{"formula": "AuSb₂", "sg": "No. 225", "case": "at the lattice parameters of AuGa₂", "xc": "GGA-PBEsol", "average nearest-neighbor distance [angstrom]": 2.634, "average Sb-site bond length (4 nearest neighbors) [angstrom]": 2.634}
{"formula": "GeWS2Te2", "sg": "P3m1", "case": "on the lattice of SnWS2Te2", "xc": "rev-vdW-DF2", "average nearest-neighbor distance [angstrom]": 2.843, "average Ge-site bond length (12 nearest neighbors) [angstrom]": 3.299}
{"formula": "Al₂PAs", "sg": "No. 156", "case": "+1.5% [11-20] uniaxial strain, lateral dimensions fixed", "xc": "LDA", "average nearest-neighbor distance [angstrom]": 2.385, "distance from arsenic to the closest atom in its first coordination shell [angstrom]": 2.419, "longest As–X distance (X = first-shell neighbor) [angstrom]": 2.442}
{"formula": "SrCo₂As₂", "sg": "No. 139", "case": "under +6.75% shear between [001] and [110]", "xc": "GGA-PBEsol", "average nearest-neighbor distance [angstrom]": 2.452, "distance from cobalt to the closest atom in its first coordination shell [angstrom]": 2.293, "longest Co–X distance (X = first-shell neighbor) [angstrom]": 2.315}
{"formula": "CeYCo₆B₄", "sg": "No. 191", "case": "(0001) biaxial strain, ε∥ = +3%, ε⊥ = 0", "xc": "GGA-PBEsol", "average nearest-neighbor distance [angstrom]": 2.240, "distance from yttrium to the closest atom in its first coordination shell [angstrom]": 2.947, "longest Y–X distance (X = first-shell neighbor) [angstrom]": 2.990}
{"formula": "As2O3", "case": "sheet", "xc": "GGA-PBEsol", "average nearest-neighbor distance [angstrom]": 1.795, "thickness t measured between outermost atomic centres [angstrom]": 1.960, "cell parameter a [angstrom]": 4.470, "lattice parameter b [angstrom]": 8.632, "average O-site bond length (2 nearest neighbors) [angstrom]": 1.810}
{"formula": "Cd₃SeTe₂", "sg": "No. 156", "case": "at the lattice parameters of Hg₃SeTe₂", "xc": "GGA-PBEsol", "average nearest-neighbor distance [angstrom]": 2.733, "average Cd-site bond length (4 nearest neighbors) [angstrom]": 2.768}
{"formula": "Sn₃Si₅", "sg": "No. 8", "case": "at the lattice parameters of Ge₃Si₅", "xc": "GGA-PBEsol", "average nearest-neighbor distance [angstrom]": 2.314, "average Sn-site bond length (4 nearest neighbors) [angstrom]": 2.481}
{"formula": "CuSnO₂", "case": "sheet, uniaxial ε = +2% along the shortest lattice translation", "xc": "GGA-PBEsol", "average nearest-neighbor distance [angstrom]": 1.997, "thickness t measured between outermost atomic centres [angstrom]": 1.504, "distance from oxygen to the closest atom in its first coordination shell [angstrom]": 1.905, "longest O–X distance (X = first-shell neighbor) [angstrom]": 1.951}
{"formula": "CoNiGe₂", "sg": "No. 26", "case": "+1% [010] uniaxial strain, lateral dimensions fixed", "xc": "LDA", "average nearest-neighbor distance [angstrom]": 2.296, "distance from cobalt to the closest atom in its first coordination shell [angstrom]": 2.289, "longest Co–X distance (X = first-shell neighbor) [angstrom]": 2.842}
{"formula": "Ga₃AlP₄", "sg": "No. 25", "case": "under +2.25% shear between [100] and [010]", "xc": "GGA-PBEsol", "average nearest-neighbor distance [angstrom]": 2.356, "distance from phosphorus to the closest atom in its first coordination shell [angstrom]": 2.354, "longest P–X distance (X = first-shell neighbor) [angstrom]": 2.364}
{"formula": "Ni₃Au", "sg": "No. 166", "case": "under +2.25% shear between [1-100] and [11-20]", "xc": "GGA-PBEsol", "average nearest-neighbor distance [angstrom]": 2.463, "distance from nickel to the closest atom in its first coordination shell [angstrom]": 2.413, "longest Ni–X distance (X = first-shell neighbor) [angstrom]": 2.713}